Computed values

Calculations on LuFe$_2$O$_4$ (R-3m, no. 166) with BEEF-vdW yield an enthalpy of formation of -2.06 eV per atom.

Calculations on α-SnSe (Pnma, no. 62) with PET-MAD (a learned potential that was trained on r²SCAN), at its own relaxed structure and not DFT's yield an enthalpy of formation of -0.46 eV per atom. When it is measured, the formation enthalpy is -88.7 kJ/mol (298.15 K).

With vdW-DF3-opt2, we obtain for Ca$_2$N (R-3m, no. 166) an enthalpy of formation of -0.92 eV per atom.

With RPA, we obtain for FeB-type MnB (using the r²SCAN-relaxed structure) (remark: from α-Mn) an enthalpy of formation of -0.44 eV per atom. Measurements on MnB (Pnma) find a formation enthalpy of -75.3 kJ/mol (orthorhombic, 298.15 K).